{"compound": "CdZn2O3", "space_group": "P63mc", "system": "N substituting for O (next to 4 Zn), 1 in 18", "method": "GGA-PBEsol", "remark": "doubtful: the moment doesn't fit the electron count, so bands are partly filled on this k-mesh", "total magnetic moment per cell [μB]": 0.730, "largest local spin magnetic moment μ_spin [μB]": 0.208}
{"compound": "ferroelectric lithium niobate", "system": "nitrogen dopant on an oxygen site, 1 in 24", "method": "GGA-PBEsol", "total magnetic moment per cell [μB]": 1, "largest local spin magnetic moment μ_spin [μB]": 0.563}
{"compound": "In4Se3S", "space_group": "#156", "system": "bismuth dopant on a selenium site (site 2 of 3), 8.33% Bi", "method": "HSE03", "remark": "doubtful", "total magnetic moment per cell [μB]": 0.000, "largest local spin magnetic moment μ_spin [μB]": 0.000}
{"compound": "Mn2ZrSnO6", "space_group": "#146", "system": "bismuth dopant on a tin site, 1 in 4", "method": "GGA-PBEsol", "total magnetic moment per cell [μB]": 1.002, "largest local spin magnetic moment μ_spin [μB]": 4.326}
{"compound": "CdHgTe2", "space_group": "R3m", "system": "neutral Cd vacancy, 28-atom cell", "method": "PBE0", "total magnetic moment per cell [μB]": 3.998, "largest local spin magnetic moment μ_spin [μB]": 0.250}
{"compound": "GaAlN2", "space_group": "#123", "system": "neutral gallium vacancy, under +0.8% of biaxial strain in the (001) plane, 32-atom cell", "method": "r2SCAN+D3(BJ)", "remark": "doubtful", "total magnetic moment per cell [μB]": 2.973}
{"compound": "rock-salt magnesium selenide", "space_group": "#225", "system": "arsenic dopant on a selenium site, 1 in 27", "method": "LAK", "total magnetic moment per cell [μB]": 1, "largest local spin magnetic moment μ_spin [μB]": 0.269}
{"compound": "Y2ScInN4", "space_group": "#160", "system": "carbon dopant on a nitrogen site (next to 3 In and 3 Y), 6.25% C", "method": "GGA-PBEsol", "remark": "doubtful", "total magnetic moment per cell [μB]": 0.149, "largest local spin magnetic moment μ_spin [μB]": 0.032}
{"compound": "HfSnO4", "space_group": "P-4m2", "system": "Ta substituting for Sn, 1 in 4", "method": "GGA-PBE", "remark": "doubtful", "total magnetic moment per cell [μB]": 0.003, "largest local spin magnetic moment μ_spin [μB]": 0.002}
{"compound": "epsilon-InSe", "space_group": "P-6m2", "system": "Pb substituting for In (site 2 of 2), under +1.5% of biaxial strain in the (0001) plane, 1 in 16", "method": "PBE+D3(BJ)", "remark": "doubtful: the moment doesn't fit the electron count, so bands are partly filled on this k-mesh", "total magnetic moment per cell [μB]": 0.733, "largest local spin magnetic moment μ_spin [μB]": 0.067}
{"compound": "MoSeTe", "space_group": "#187", "system": "bismuth dopant on a tellurium site, 1 in 8", "method": "r2SCANh", "remark": "doubtful: the k-mesh, or the interpolation on it, may be too coarse", "total magnetic moment per cell [μB]": 0.000, "largest local spin magnetic moment μ_spin [μB]": 0.000}
{"compound": "SnSi5C6", "space_group": "P3m1", "system": "Bi substituting for Si (site 2 of 5), 1 in 20", "method": "GGA-PBE", "remark": "doubtful", "total magnetic moment per cell [μB]": 0.250, "largest local spin magnetic moment μ_spin [μB]": 0.014}
{"compound": "Al2PSb", "space_group": "#160", "system": "neutral phosphorus vacancy, 28-atom cell", "method": "HSE", "remark": "doubtful", "total magnetic moment per cell [μB]": 1}
{"compound": "cubic perovskite rubidium cadmium fluoride", "system": "neutral cadmium vacancy, 40-atom cell", "method": "HSE", "remark": "doubtful", "total magnetic moment per cell [μB]": 2}
{"compound": "Ba2As2Se5", "space_group": "#4", "system": "neutral arsenic vacancy (site 1 of 4), 36-atom cell", "method": "DFT-LDA", "remark": "doubtful: the moment doesn't fit the electron count, so bands are partly filled on this k-mesh", "total magnetic moment per cell [μB]": 0.621, "largest local spin magnetic moment μ_spin [μB]": 0.143}
{"compound": "GeSi5N8", "space_group": "#6", "system": "indium dopant on a silicon site (site 5 of 5), 1 in 15", "method": "rev-vdW-DF2", "remark": "doubtful: the moment doesn't fit the electron count, so bands are partly filled on this k-mesh", "total magnetic moment per cell [μB]": 0.560, "largest local spin magnetic moment μ_spin [μB]": 0.155}